Calculated properties

formula	symmetry	functional	calculated density [g/cm3]	energy relative to competing phases [meV atom⁻¹]
Sc2Ti3IrO12	P2	r2SCAN+U	5.20	49
CuFeNbO6	P-1	r2SCAN+U	4.21	55